Calculated properties

compound	case	functional	remark	soft-mode frequency along a [cm-1]	soft-mode frequency along b [cm-1]	soft-mode frequency along c [cm-1]	soft-mode share of the ionic permittivity along a	soft-mode share of the ionic permittivity along b	soft-mode share of the ionic permittivity along c
anatase TiO<sub>2</sub>:Ge (3 Ge_Ti per 8 f.u.)	single SQS, zero stress, space group P2, ideal anatase axes with a ≤ b	r2SCAN+rVV10	this method missed its lab check	198	198	328	0.14	0.14	0.15
Sr-substituted anatase TiO<sub>2</sub> with 1 Sr on the Ti sublattice and 1 vacancy on the O sublattice per 12 f.u.	lowest-energy config. found, stress σ = 0, s.g. P1, ideal anatase axes a ≤ b	r2SCAN+rVV10	this method missed its lab check; the anatase cell is partly reconstructed	230	59	287	0.09	0.14	0.13
rock-salt MgO with 4 Be for Mg in 16 formula units	one quasi-random cell, stress-free, space group P1, pseudocubic axes a ≤ b ≤ c	LDA	the same calculation in r2SCAN+rVV10 missed its lab check	387	387	397	0.18	0.10	0.07
rutile-phase TiO<sub>2</sub>	(100) film strained 50% of the way to the lattice of IrO2, space group Pnn2, the ideal rutile cell's axes	r2SCAN+rVV10	this method missed its lab check; functionals give different space groups; the cell is polar, so this may be a frozen ferroelectric's response; r2SCAN+rVV10 missed a lab check of how strain shifts anatase's soft mode; undoped rutile TiO2 comes out much too soft	135	137	160	0.97	0.97	0.99
rutile TiO<sub>2</sub> codoped with 1 Al_Ti and 1 Ta_Ti per 8 f.u.	lowest-energy configuration found, (001) film under +2% biaxial strain, space group Cm, ideal rutile axes with a ≤ b	GGA-PBEsol	the same calculation in r2SCAN+rVV10 missed its lab check; the cell is polar, so this may be a frozen ferroelectric's response; r2SCAN+rVV10 missed a lab check of how strain shifts anatase's soft mode; undoped rutile TiO2 comes out much too soft	22	22	104	0.65	0.65	0.12
Ruddlesden-Popper Ba4Sn3O10	stress-free, space group I4/mmm, the ideal Ruddlesden-Popper cell's axes a ≤ b	GGA-PBEsol	the same calculation in r2SCAN+rVV10 missed its lab check	120	120	134	0.23	0.23	0.44
Ruddlesden-Popper Sr<sub>3</sub>Ti<sub>2</sub>O<sub>7</sub> with 1 La_Sr + 1 Sc_Ti in a supercell of 2 formula units	lowest arrangement found, stress-free, space group P1, the ideal Ruddlesden-Popper cell's axes a ≤ b	r2SCAN+rVV10	this method missed its lab check; the cell is polar, so this may be a frozen ferroelectric's response	61	61	198	0.16	0.11	0.17
rutile cell of 8 TiO<sub>2</sub> formula units with 1 Ti replaced with Mg and 1 O atom removed	most stable candidate in the search, (101) layer of P1 symmetry locked in plane to the IrO<sub>2</sub> lattice, rutile prototype axes	LDA	the same calculation in r2SCAN+rVV10 missed its lab check; for one orientation of the dopants; the cell is polar, so this may be a frozen ferroelectric's response; r2SCAN+rVV10 missed a lab check of how strain shifts anatase's soft mode; undoped rutile TiO2 comes out much too soft	92	124	131	0.14	0.14	0.50
(Y, Al) co-substituted perovskite SrTiO<sub>3</sub> (6 Y on Sr sites and 6 Al on Ti sites per 8 formula units)	one stress-free SQS supercell, Pm symmetry, a<sub>pc</sub> ≤ b<sub>pc</sub> ≤ c<sub>pc</sub>	GGA-PBEsol	the same calculation in r2SCAN+rVV10 missed its lab check; omits the quantum motion that keeps real SrTiO3 non-polar	192	215	212	0.27	0.12	0.15
(Zn, La) co-substituted perovskite SrTiO<sub>3</sub> (1 Zn on Ti sites and 2 La on Sr sites per 8 formula units)	stress-free P1 cell, most stable ordering found, pseudocubic frame with a ≤ b ≤ c	r2SCAN+rVV10	this method missed its lab check; the cell is polar, so this may be a frozen ferroelectric's response; omits the quantum motion that keeps real SrTiO3 non-polar	123	91	33	0.20	0.58	0.19
perovskite SrTiO3 with 2 Nb for Ti and 1 Sr vacancy in 4 formula units	lowest arrangement found, stress-free, space group C2, pseudocubic axes a ≤ b ≤ c	r2SCAN+rVV10	this method missed its lab check; the cell is polar, so this may be a frozen ferroelectric's response; omits the quantum motion that keeps real SrTiO3 non-polar	32	132	62	0.28	0.21	0.13
perovskite-phase LaScO<sub>3</sub>	biaxially strained (110) film, ε = 0%, space group P-1, pseudo-cubic frame with a ≤ b	LDA	the same calculation in r2SCAN+rVV10 missed its lab check; r2SCAN+rVV10 missed a lab check of how strain shifts anatase's soft mode	139	161	161	0.60	0.29	0.28
perovskite SrTiO3 with 1 Ba for Sr in 4 formula units	(110) film at 0% biaxial strain, space group Pm, pseudocubic axes a ≤ b	GGA-PBEsol	the same calculation in r2SCAN+rVV10 missed its lab check; for one orientation of the dopants; the cell is polar, so this may be a frozen ferroelectric's response; r2SCAN+rVV10 missed a lab check of how strain shifts anatase's soft mode; omits the quantum motion that keeps real SrTiO3 non-polar	90	90	90	0.10	0.10	0.56
8-formula-unit anatase TiO<sub>2</sub> cell containing 2 Sc_Ti and 2 F_O	lowest-energy configuration found, relaxed to zero stress, space group C2/m, parent anatase axes with a ≤ b	GGA-PBEsol	the same calculation in r2SCAN+rVV10 missed its lab check	76	142	141	0.12	0.27	0.11
anatase-structured TiO<sub>2</sub>	film with 0% equibiaxial strain in the (101) plane, I41/amd symmetry, axes labeled as in undistorted anatase	GGA-PBEsol	the same calculation in r2SCAN+rVV10 missed its lab check; r2SCAN+rVV10 missed a lab check of how strain shifts anatase's soft mode	225	226	326	0.82	0.82	1
Ruddlesden-Popper Ca3Zr2O7	(001) film at 0% biaxial strain, space group Cmc21, the ideal Ruddlesden-Popper cell's axes a ≤ b	r2SCAN+rVV10	this method missed its lab check; r2SCAN+rVV10 missed a lab check of how strain shifts anatase's soft mode	103	103	91	0.11	0.11	0.22